Simulation summary

LAK gives a neutral Pb vacancy (next to 3 Ge and 1 Si) in PbSiGe2 (space group P3m1) (32-atom cell) (remark: doubtful) a density of states within about 0.4 eV of the Fermi level of 0.236 states/eV per atom.
GGA-PBEsol predicts that L12 FeCu3 (space group Pm-3m, #221) (remark: not the ground state; doubtful) has a density of states within about 0.4 eV of the Fermi level of 1.177 states/eV per atom, a spin polarisation near the Fermi level of -78.84 % and an energy of mixing from Fe and Cu in the Fm-3m structure of 219.1 meV/atom.
r²SCAN predicts that the point defect V_N^0 (next to 3 Ti and 3 W) in TiTaWN3 (space group P3m1, #156) (24-atom cell) has a density of states within about 0.4 eV of the Fermi level of 0.392 states/eV per atom.
GGA-PBE gives the point defect Ge_Ga in CuGaS2 (space group Pmn21, #31) (12.5% Ge) (remark: doubtful) a density of states within about 0.4 eV of the Fermi level of 0.145 states/eV per atom.
r²SCAN gives the point defect Ru_Ir in pyrite IrS2 (1 in 8) (remark: doubtful) a density of states within about 0.4 eV of the Fermi level of 0.612 states/eV per atom.
GFN1-xTB (tight binding) gives the point defect Bi_Nb in WNbS2Se2 (space group P3m1, #156) (1 in 4) a density of states within about 0.4 eV of the Fermi level of 0.395 states/eV per atom.
revPBE+D3(BJ) gives Li4Ag2InBi (space group R3m, #160) a density of states within about 0.4 eV of the Fermi level of 0.254 states/eV per atom.
GGA-PBE predicts that the point defect Mg_Al in ordered Ga0.5Al0.5P0.5Sb0.5 (space group R3m, #160) (1 in 7) has a density of states within about 0.4 eV of the Fermi level of 0.129 states/eV per atom.
r²SCAN gives MoReS2Te2 (space group Imm2, #44) a density of states within about 0.4 eV of the Fermi level of 0.406 states/eV per atom.
GGA-PBEsol predicts that LaPd2Ge2 (space group I4/mmm, #139) has a density of states within about 0.4 eV of the Fermi level of 0.576 states/eV per atom.
r²SCAN predicts that LiAg3 (space group P63/mmc, #194) has a density of states within about 0.4 eV of the Fermi level of 0.285 states/eV per atom.
vdW-DF-cx gives a 9R Li(11-20) slab (space group R-3m, #166) (4.6 Å film) a density of states within about 0.4 eV of the Fermi level of 0.493 states/eV per atom.
GFN1-xTB (tight binding) predicts that the point defect B_C (site 2 of 2) in Si3CGe2 (space group Cm, #8) (16.7% B) has a density of states within about 0.4 eV of the Fermi level of 0.135 states/eV per atom.
PBE+D3(BJ) predicts that Hf2Se3Te (space group P-3m1) has a density of states within about 0.4 eV of the Fermi level of 0.187 states/eV per atom.
GGA-PBE predicts that a 2D sheet of NbWTe4 (remark: doubtful) has a density of states within about 0.4 eV of the Fermi level of 0.556 states/eV per atom.
PBE+D3(BJ) gives a neutral S-on-Mo antisite in ZrMoS4 (space group P-6m2) (24-atom cell) (remark: doubtful: the average over energy may be far from the value at the Fermi level itself, and can even change the other way) a density of states within about 0.4 eV of the Fermi level of 0.354 states/eV per atom.